{"compound": "amorphous Ta2O5 with 4.7 OH per nm²", "system": "reaction O-H* + MoOCl4 → O-MoOCl3* + HCl, 1.27 nm² cell, gas at 10 Pa", "method": "transition-state theory on optB88-vdW//r²SCAN+rVV10", "remark": "r2SCAN+rVV10 missed its lab check on sticking probabilities; a lower path may exist; a proton moves first, over the path's highest saddle; one patch of a glass that a learned potential made; other bonds change too; the slab has a lower form", "log10 of the back-reaction rate constant in s⁻¹ at 250 °C": 6.3, "log10 of the probability of reaction per gas-surface collision at 250 °C": 0.0}
{"compound": "a-InGaO (In:Ga = 1:1)", "system": "O atom (bonded to 2 In and 1 Ga at 1.88 to 2.32 Å), quenched structure 1, no defects", "method": "LAK on r²SCAN geometries", "remark": "such values missed their lab check; a learned potential made the glass", "nuclear quadrupole coupling constant C_Q of ¹⁷O [MHz]": 4.56}
{"compound": "a-GaZnO (Ga:Zn = 1:2)", "system": "Zn atom (neighbours O at 1.95, 1.97, 1.97 and 1.98 Å; nearest metal Zn at 2.85 Å; 3.56 Å from the defect) at interstitial H (charge 0; as H on metal; nearest metals Zn at 1.7 Å, Zn at 1.9 Å, Ga at 2.9 Å, Zn at 3.6 Å and Ga at 3.7 Å)", "method": "HSE06 on r²SCAN geometries", "remark": "a learned potential made the glass; the structure isn't a minimum in HSE06; this form is never the stable one in HSE06", "s-orbital spin population in the atom's PAW sphere [electrons]": -0.001, "p-orbital spin population in the atom's PAW sphere [electrons]": -0.001, "d contribution to the atomic spin moment inside the PAW sphere [electrons]": 0.001}
{"compound": "ZrBe2", "space_group": "P6/mmm", "system": "r2SCAN structure", "method": "r²SCAN + Boltzmann transport with a constant mean free path", "remark": "this method missed its lab check; the lattice has imaginary phonons at 295 K in one or more functionals", "apparent carrier density 1/(e·abs(⟨R_H⟩)) at 295 K [×10²² cm⁻³]": 4.33, "Hall mobility per nm of mean free path at 295 K [cm²/Vs]": 1.48}
{"compound": "the reaction SiF3* → SiF2* + F* on W(110)", "method": "optB88-vdW//rev-vdW-DF2", "remark": "the same calculation in rev-vdW-DF2 missed its lab check", "E_TS − E_IS, with the adsorbed reactant as initial state [eV]": 0.62}
{"compound": "amorphous InGaZnO₄", "system": "O atom (bonded to 1 In and 3 Zn; to 2 In, 1 Ga and 1 Zn without the defect; 1.82 Å from the defect) at interstitial H (charge -1; as a hydroxyl; nearest metals Zn at 2.2 Å, Zn at 2.3 Å, Ga at 2.4 Å, In at 2.7 Å and In at 3.0 Å)", "method": "LAK on r²SCAN geometries", "remark": "such values missed their lab check; a learned potential made the glass; it may ionize in a larger cell; metals trap two of the electrons, and in HSE06 such forms are almost never as stable as charge +1; includes a lasting rearrangement of the glass", "nuclear quadrupole coupling constant C_Q of ¹⁷O [MHz]": 1.56}
{"compound": "non-crystalline In–Ga–Zn oxide with [In]:[Ga]:[Zn] = 3:1:1", "system": "O atom (neighbours Ga at 1.91 Å (which has 4 O), In at 2.16 Å (5 O), In at 2.18 Å (6 O), In at 2.33 Å (6 O); 2.5 Å from the defect) at an O vacancy (charge 0; the missing O was bonded to 3 In and 1 Ga; nearest metals In at 2.1 Å, In at 2.1 Å, Ga at 2.2 Å, In at 2.4 Å and In at 2.6 Å)", "method": "HSE06 on r²SCAN geometries", "remark": "such values missed their lab check; a learned potential made the glass; it may ionize in a larger cell", "nuclear quadrupole coupling constant C_Q of ¹⁷O [MHz]": 2.29, "quadrupolar asymmetry": 0.46}
{"compound": "MoCl₃ on Mo(111)", "method": "rev-vdW-DF2", "remark": "this method missed its lab check; some starts fell apart, so it may be short-lived", "E_ad (negative = bound) [eV]": -7.20, "formation energy relative to Mo(s), HCl(g) and H₂(g) [eV]": -6.11}
{"compound": "cubic cobalt silicide CoSi", "space_group": "P2₁3, No. 198", "system": "germanium substituting for cobalt", "method": "RPBE", "remark": "not checked against measurements; may not be converged with the cell's size", "defect formation energy relative to the lowest-energy Ge site at the Co-rich limit where a native defect becomes spontaneous [eV]": 4.67, "defect formation energy relative to the lowest-energy Ge site at the Si-rich limit where a native defect becomes spontaneous [eV]": 1.22, "formation energy above that of the most favorable Ge site, for chemical potentials at the middle of their allowed range [eV]": 2.94}
{"compound": "non-crystalline In–Ga–Zn oxide with [In]:[Ga]:[Zn] = 3:1:2", "system": "O atom (bonded to 2 In, 1 Ga and 1 Zn; 2.67 Å from the defect) at an O vacancy holding two H (charge +2; as one H on metal and a hydroxyl; the missing O was bonded to 4 In; nearest metals In at 2.0 Å, In at 2.2 Å, In at 2.3 Å, In at 2.5 Å and Ga at 3.5 Å)", "method": "HSE06 on r²SCAN geometries", "remark": "such values missed their lab check; a learned potential made the glass; includes a lasting rearrangement of the glass; the sign means little, as η is near 1", "nuclear quadrupole coupling constant C_Q of ¹⁷O [MHz]": -3.85}
{"compound": "α-cristobalite SiO2(101) with 4.9 NH2 per nm²", "system": "band of the skeletal bend at N bonded to two C and Hf (mixed with the skeletal bend at Hf bonded to five N; the higher in wavenumber of 2 such; 2 modes per cell) at the reacting site after the step N-H* + Hf(NEtMe)4 → N-Hf(NEtMe)3* + HNEtMe, 1.6 nm² cell", "method": "rev-vdW-DF2", "remark": "not checked against measurements; one of several forms of this termination; the product may have lower forms", "IR intensity per cell with the field normal to the surface [km/mol]": 12}
{"compound": "rearranged bare monoclinic HfO₂(001) after replacement of 2.8 O/nm² with 2 Cl each", "system": "1.05 nm² surface cell", "method": "r²SCAN+rVV10", "remark": "a rebuilt layer, which a real surface needn't reach", "pre-modification mean Bader charge of surface Hf that becomes bonded to 2 added Cl [e]": 2.65, "Q_Bader (mean, after modification) of surface Hf bonded to 2 added Cl [e]": 2.62, "mean interatomic distance, prior to modification, along the Hf–O back bonds that stay intact, for surface Hf binding 2 added Cl [Å]": 2.113, "mean Hf–O back-bond length after modification, intact back bonds of surface Hf bonded to 2 added Cl [Å]": 2.122}
{"compound": "amorphous In-Ga-Zn oxide (In:Ga:Zn = 1:2:1)", "system": "In atom (bonded to 5 O; 2.60 Å from the defect) at interstitial H (charge -1; as H on metal; nearest metals In at 1.8 Å, In at 2.6 Å, In at 3.2 Å, In at 3.4 Å and Ga at 3.4 Å)", "method": "DFT (r2SCAN)", "remark": "not checked against measurements; a learned potential made the glass; usually not the lowest form at this charge; without the cell's charged background, about 0.2 eV higher per unit of positive charge; with the core hole its sign may differ", "initial-state In 1s core-level binding energy shift relative to the In average in the defect-free film [eV]": 0.11, "In 1s binding energy shift without final-state effects, relative to the same atom in the absence of the defect [eV]": 0.28}
{"compound": "Si-covered hcp Ru(0001), coverage of one Si atom per surface cell", "system": "101 Å² surface supercell", "method": "r²SCAN + Boltzmann transport", "remark": "this method missed its lab check", "1 - p (0 for a specular surface)": 0.368, "thickness-normalized surface resistivity contribution, Δρ·t per surface, thick film [μΩ cm nm]": 2.63, "diffuse surface scattering cross section per defect [Å²]": 33.8, "Δ(ρt)/n_d with n_d in nm⁻² (clean surface as reference) [μΩ cm nm]": 2.42}
{"compound": "free pair of neutral molybdenum and platinum atoms", "system": "lowest electronic state found, relative to the separated-atom limit", "method": "scalar-relativistic MP2", "remark": "not checked against measurements; lacks spin-orbit coupling, which matters here", "pair interaction energy at an interatomic distance of 1.1 Å [eV]": 147.5, "pair interaction energy at an interatomic distance of 1.2 Å [eV]": 89.49, "pair interaction energy at an interatomic distance of 1.3 Å [eV]": 53.57, "pair interaction energy at an interatomic distance of 1.4 Å [eV]": 31.16, "pair interaction energy at an interatomic distance of 1.5 Å [eV]": 16.98, "pair interaction energy at an interatomic distance of 2 Å [eV]": -2.783}
{"compound": "a 2-atom Ti cluster on Ir(111)", "system": "lowest form found, unreacted with the surface", "method": "r²SCAN+rVV10", "remark": "this method missed its lab check", "per-atom dissociation energy of the supported cluster into isolated adatoms [eV]": -0.23, "adatom detachment energy (one atom, final state an isolated adatom) [eV]": -0.46, "excess energy per atom relative to the bulk metal [eV]": -1.32, "binding energy per atom relative to free atoms (positive = bound) [eV]": 6.20}
{"compound": "amorphous HfO2 on amorphous InGa3Zn2O8", "system": "model's 2 O atoms bonded to two Hf, one In and one Zn in the amorphous HfO2 in a stack", "method": "PBEsol on HSE06 geometries", "remark": "atoms' shifts narrowly missed their lab check; one small model of the interface; includes this model's interface dipole", "average O 1s binding-energy shift in the initial-state approximation, referenced to the mean of the oxygen atoms inside the amorphous InGa₃Zn₂O₈ [eV]": -0.64, "lowest initial-state contribution to the oxygen 1s chemical shift from the mean peak position inside the amorphous InGa₃Zn₂O₈ [eV]": -0.67, "upper end of the range of initial-state O 1s binding-energy shifts from the average line inside the a-InGa₃Zn₂O₈ [eV]": -0.61}
{"compound": "gaseous Mo(cod)(CO)", "system": "name: carbonyl(1,5-cyclooctadiene)molybdenum", "method": "binary-encounter-Bethe (BEB) theory on Hartree-Fock orbitals with an ωB97M-V threshold", "remark": "not checked against measurements; Hartree-Fock's electronic state may differ from DFT's", "50 eV total electron ionisation (EI) cross-section [Å²]": 27.3, "70 eV total electron ionisation (EI) cross-section [Å²]": 28.8, "100 eV total electron ionisation (EI) cross-section [Å²]": 27.9, "200 eV total electron ionisation (EI) cross-section [Å²]": 22.2, "500 eV total electron ionisation (EI) cross-section [Å²]": 13.0, "1000 eV total electron ionisation (EI) cross-section [Å²]": 7.91}
{"compound": "gallium nitride GaN", "system": "oxygen substituting for nitrogen neighboring a gallium-site vacancy, charge -2, atom: N with 3 Ga at 1.85 Å, 2.1 Å from the defect", "method": "DFT (r2SCAN)", "ground-state partial charge on nitrogen from Bader analysis [e]": -1.58, "change in N Bader charge relative to the perfect crystal [e]": 0.03}
{"compound": "free pair of neutral rubidium and osmium atoms", "system": "lowest electronic state found, relative to the separated-atom limit", "method": "scalar-relativistic CCSD(T)", "remark": "not checked against measurements; lacks spin-orbit coupling, which matters here; less sure, as one determinant describes the pair poorly", "pair interaction energy at an interatomic distance of 2 Å [eV]": 2.550}
{"compound": "beta-Si₃N₄", "system": "interstitial gold, net magnetization 1 μB (q = -2), 0 μB (q = -3)", "method": "DFT (r2SCAN)", "remark": "one charge is never the lowest (negative U); such values missed their lab check", "E(q = -2, R_eq of q = -3) − E(q = -2, R_eq of q = -2) [eV]": 1.04, "Huang–Rhys factor for lattice relaxation after the charge-state change -3 → -2, evaluated in charge state -2": 16, "effective phonon energy ħΩ in charge state -2, along the -2/-3 configuration coordinate [meV]": 57, "E(q = -3, R_eq of q = -2) − E(q = -3, R_eq of q = -3) [eV]": 1.07, "Huang–Rhys factor for lattice relaxation after the charge-state change -2 → -3, evaluated in charge state -3": 15, "effective phonon energy ħΩ in charge state -3, along the -2/-3 configuration coordinate [meV]": 66}
{"compound": "hexagonal tantalum nitride TaN", "space_group": "P-6m2, No. 187", "system": "WC-type phase, compressed in the [0001] direction under uniaxial stress conditions", "method": "DFT (r2SCAN)", "remark": "not checked against measurements; approximate; only a few wavevectors were tested", "ideal strength (true stress, limited by phonon instability) [GPa]": 269.8, "engineering compression strain at which the crystal first becomes unstable [%]": 20.0}
{"compound": "a-Al₂O₃ (7.2 OH/nm²)", "system": "reaction [C6H13S]* + MoO2Cl2 → Cl* + [C6H13S]MoO2Cl at a full inhibitor layer of hexanethiol (bound by HexSH + OH* → C6H13S* + H2O; 4.5 per nm²), 1.11 nm² supercell", "method": "optB88-vdW//r²SCAN+rVV10", "remark": "not checked against measurements; from a constrained structure, not a true saddle; one patch of a glass that a learned potential made; the slab has a lower form", "saddle-point energy relative to the isolated reactants [eV]": -0.21, "barrier height measured from the adsorbed state [eV]": 0.30}
{"compound": "Ni solute at the Σ9(221)[1-10] STGB in fcc Rh", "system": "on a Rh site at a distance of 3.6 Å from the grain boundary plane, 1 solute atom per 0.87 nm² of boundary", "method": "DFT (r2SCAN)", "remark": "this method missed its lab check", "ΔE_seg (bulk Rh substitutional reference, negative = exothermic segregation) [eV]": -0.02}
{"compound": "Si", "system": "carbon at a substitutional site neighboring interstitial hydrogen, charge -1, C3v symmetry, local vibrational mode: the 2nd highest of 4, a bend or wag of H across its bond to C, 2-fold degenerate", "method": "DFT (r2SCAN)", "harmonic vibrational wavenumber [cm-1]": 1001, "harmonic frequency calculated in the 64-atom host supercell with one k-point [cm-1]": 1014, "ω_harm (¹²C → ¹³C at the defect's C) [cm-1]": 998}
{"compound": "gas-phase dissociation EtSH⁺ → CH2SH⁺ + CH3", "system": "parent molecule: ethanethiol", "method": "ωB97M-V//ωB97X-D3(BJ)", "remark": "not checked against measurements", "dissociation energy at 0 K [eV]": 1.88}
{"compound": "hydroxylated anatase TiO2(001), with 4.7 terminal OH per nm²", "system": "N atom (in C11H24HfN3; bonded to 2 C and Hf; N-C 1.45 Å, N-Hf 2.08 Å) of reacted HfCp(NMe2)3 (turned into C11H24HfN3 (with H from the slab, on O)), coverage 0.78 per nm²", "method": "r²SCAN ΔSCF on r²SCAN+rVV10 geometries", "remark": "its lab check passed, but had no case like this; the real surface's full reconstruction is left out; other products may be lower", "N 1s XPS binding energy referred to the vacuum level of the surface before adsorption and calibrated to a single measured peak [eV]": 402.52}
{"compound": "wurtzite-type Al₀.₇₅Sc₀.₂₅N doped with titanium on 8.33% of the cation sites and carbon on 8.33% of the anion sites", "system": "zero pressure, one Al₃₂Sc₁₂Ti₄C₄N₄₄ SQS", "method": "DFT (r2SCAN)", "stiffened longitudinal acoustic velocity along c [km s⁻¹]": 8.92}
{"compound": "free pair of neutral lithium and technetium atoms", "system": "lowest electronic state found, relative to the separated-atom limit", "method": "scalar-relativistic ωB97M-V", "remark": "not checked against measurements", "pair interaction energy at an interatomic distance of 1.4 Å [eV]": 4.029, "pair interaction energy at an interatomic distance of 1.5 Å [eV]": 2.826, "pair interaction energy at an interatomic distance of 1.6 Å [eV]": 1.929, "pair interaction energy at an interatomic distance of 1.8 Å [eV]": 0.552, "pair interaction energy at an interatomic distance of 2 Å [eV]": -0.386, "pair interaction energy at an interatomic distance of 2.2 Å [eV]": -0.893}
{"compound": "gas-phase reaction RuF6 + NH3 → RuF5(NH2) + HF", "method": "PBE0-D3(BJ)", "remark": "not checked against measurements; the functionals disagree widely; the reactants first form a complex; the barrier from the reactants' complex may be much higher", "ΔH^‡ at 298 K for one step, referenced to isolated reactants [kJ mol⁻¹]": -18.0, "ΔS‡ (298 K, 1 bar), one step, relative to separated reactants [J/(mol K)]": -117}
{"compound": "amorphous Al2O3 on amorphous InGa3Zn2O8", "system": "Ga atom (bonded to 4 O at 1.79 to 2.09 Å and 1 Cl at 2.52 Å; bonded to the added Cl; 0.5 Å into the amorphous InGa3Zn2O8 from the interface) at an O vacancy with added Cl (charge +1; 0.8 Å into the amorphous InGa3Zn2O8 from the interface) in a stack", "method": "HSE06 ΔSCF", "remark": "atoms' shifts narrowly missed their lab check; one small model of the interface", "Ga 2p XPS peak shift toward higher binding energy from the average position inside the amorphous InGa₃Zn₂O₈ before the defect is introduced [eV]": 0.95}
{"compound": "the gas-phase reaction Fe(CO)4(PH3) → Fe(CO)3(PH3) + CO", "method": "r²SCAN-D4//PBE0-D3(BJ)", "remark": "this method missed its lab check; a ground state's spin is unsure", "DH_298 (bond dissociation enthalpy) [kJ mol⁻¹]": 185.1}